{"formula": "GaPbIO6", "sg": "P312", "case": "(11-20) surface, 7.8 Å film", "xc": "BLYP", "remark": "doubtful: it includes the strain energy of another functional's geometry", "surface energy [J/m^2]": 0.8}
{"formula": "(010)-oriented LaCoC₂ surface", "sg": "Cc", "case": "5.4 Å thick film", "xc": "r2SCAN+rVV10", "surface energy [J/m^2]": 1.6}